Within optPBE-vdW, Cr<sub>2</sub>Ni in #227 is found to have an electronic density of states near the Fermi level (within about 0.2 eV) of 1.049 states/eV per atom.
Within GGA-PBEsol, Li2MgBr4 in Cmmm (+1.5% shear strain between [100] and [001]) is found to have a ΔE vs. the undeformed cell of 0.187 meV/atom and a τ<sub>shear</sub> of 0.174 GPa.
Al<sub>3</sub>AsSb<sub>2</sub> in #156 was studied in PET-OMAD-S (machine-learned potential), where its Hill shear modulus equals 29.60 GPa, its Young's modulus (Voigt–Reuss–Hill average) equals 75.14 GPa, its elastic stiffness constant C<sub>11</sub> equals 98.40 GPa, its elastic stiffness constant C<sub>12</sub> equals 33.60 GPa, its elastic stiffness constant C<sub>13</sub> equals 29.08 GPa and its elastic stiffness constant C<sub>33</sub> equals 107.9 GPa.
Within rVV10, ordered NiTe<sub>0.25</sub>S<sub>0.75</sub> in #6 (+1.5% uniaxial strain along [100]) is found to have a frequency of the lowest Γ-point optical mode (negative values denote imaginary frequencies) of 70.87 cm⁻¹.
Within GGA-PBEsol, Zn2Hg2Se3Te in P3m1 (on the lattice of Cd2Hg2Se3Te) (remark: without LO-TO splitting) is found to have a highest phonon wavenumber at q = 0 (without LO–TO splitting) of 189 cm⁻¹.
Within r²SCAN, Co3Ga2Ge in Cmmm is found to have an electronic density of states near the Fermi level (within about 0.2 eV) of 0.343 states/eV per atom, a spin polarization near the Fermi level of 25.52 % and a maximum atom-resolved spin moment of 0.756 μ_B.
Within HSE, ScNiF<sub>6</sub> in #2 (on the lattice of ScPtF6) is found to have a maximum atom-resolved spin moment of 2.385 μ_B.
ordered Ga<sub>0.75</sub>Al<sub>0.25</sub>As<sub>0.25</sub>Sb<sub>0.75</sub> in #25 was studied in r²SCAN (remark: without LO-TO splitting), where its highest phonon wavenumber at q = 0 (without LO–TO splitting) equals 335 cm⁻¹.
Within GGA-PBEsol, RbKSe6At2 in R3 (remark: without LO-TO splitting) is found to have a highest phonon wavenumber at q = 0 (without LO–TO splitting) of 254 cm⁻¹.
LiNbTe<sub>2</sub> in #194 was studied in r²SCAN, where its frequency of the lowest Γ-point optical mode (negative values denote imaginary frequencies) equals 35.14 cm⁻¹.
Pt4Cu in I4/mmm was studied in MACE-MPA-0 (machine-learned potential), where its E<sub>f</sub> equals -0.07 eV per atom.
BaZnAsH in P4/nmm was studied in GGA-PBEsol, where its V/N equals 20.3 Å^3/atom.
AlZr<sub>2</sub>Ti in #123 was studied in r²SCAN, where its V/N equals 19.9 Å^3/atom.
Within PET-MAD-S 1.6 (machine-learned potential), MgZr2Si in P4/mmm is found to have an E<sub>f</sub> of -0.32 eV per atom.
CaGaAlS4 in Cmcm was studied in GGA-PBEsol, where its V/N equals 22.4 Å^3/atom.
Within r2SCAN+SOC, ZnAgCu in #107 is found to have an electronic density of states near the Fermi level (within about 0.2 eV) of 0.268 states/eV per atom and a Fermi velocity averaged over the Fermi surface of 11.52 10⁵ m/s.
Within r²SCAN, ordered Sn<sub>0.25</sub>Ge<sub>0.75</sub> in #166 is found to have an a of 4.179 Å, a lattice parameter c of 40.99 Å, a ρ of 5.409 g/cc and an average nearest-neighbour interatomic distance of 2.494 Å.
CuAuAl<sub>2</sub>O<sub>4</sub> in #187 (1 + 1 superlattice) was studied in GGA-PBEsol, where its reciprocal of the direction-averaged inverse hole effective mass equals 0.428 m_0, its Hill shear modulus equals 78.54 GPa, its Young's modulus (Voigt–Reuss–Hill average) equals 206.8 GPa, its highest Γ-point phonon frequency of the simulation cell equals 804.3 cm⁻¹, its Poisson's ratio (Voigt–Reuss–Hill average) equals 0.317 and its polycrystalline longitudinal elastic wave velocity v<sub>l</sub> equals 6.261 km/s.
Within r²SCAN, ScNi<sub>2</sub>B<sub>2</sub> in #15 is found to have an E<sub>f</sub> of -0.59 eV per atom.
Ag<sub>5</sub>AuZn<sub>4</sub> in #5 was studied in optB88-vdW (remark: doubtful: it includes the strain energy of another functional's geometry), where its ΔE<sub>mix</sub> vs. Immm Au<sub>3</sub>Zn<sub>2</sub> and Immm Ag<sub>3</sub>Zn<sub>2</sub> equals -8.883 meV/atom.
La<sub>4</sub>SeS<sub>3</sub>Cl<sub>4</sub> in #6 was studied in GGA-PBEsol, where its ε<sub>s</sub> equals 19.7.
In<sub>5</sub>SnSb<sub>3</sub>Te in #1 (-1.2% uniaxial strain along [010]) was studied in HSE, where its calculated E<sub>gap</sub> equals 0.25 eV.
ZrRhSi in #62 was studied in DFT-LDA (remark: doubtful: it includes the strain energy of another functional's geometry), where its E<sub>f</sub> equals -1.16 eV per atom.
Within GGA-PBEsol, Ti<sub>6</sub>In<sub>2</sub>N in #164 (on the lattice of Ti6Al2N) is found to have a calculated E<sub>gap</sub> of 0.00 eV.